Computed values

According to r²SCAN, Sr2Ni3PtSb4 (space group P-4m2) has a states at Fermi level with spin-orbit coupling of 0.55 per eV per atom.

At the r²SCAN level, Ti<sub>2</sub>AuGa<sub>3</sub> (space group Imm2, orthorhombic) shows a states at Fermi level with spin-orbit coupling of 0.31 per eV per atom.

According to r²SCAN, ScTi<sub>2</sub>Sn (space group Cmcm, orthorhombic) has a states at Fermi level with spin-orbit coupling of 0.63 per eV per atom.

At the r²SCAN level, Zr3FeIr2ZnAl2 (space group Amm2) shows a states at Fermi level with spin-orbit coupling of 0.67 per eV per atom and a cohesive energy with spin-orbit coupling of 5.43 eV/atom.

At the r²SCAN level, Ti<sub>4</sub>PtBi<sub>2</sub> (space group I4/mcm, tetragonal) shows a states at Fermi level with spin-orbit coupling of 0.56 per eV per atom.

According to r²SCAN, Mg<sub>3</sub>Pd<sub>3</sub>Sn (space group Cmmm, orthorhombic) has a states at Fermi level with spin-orbit coupling of 0.36 per eV per atom.

At the r²SCAN level, HfTi<sub>3</sub>Ga<sub>2</sub> (space group Pmc2<sub>1</sub>, orthorhombic) shows a states at Fermi level with spin-orbit coupling of 0.61 per eV per atom.

According to r²SCAN, Zr6Os7Al16 (space group Fm-3m) has a states at Fermi level with spin-orbit coupling of 0.51 per eV per atom and a cohesive energy with spin-orbit coupling of 5.66 eV/atom.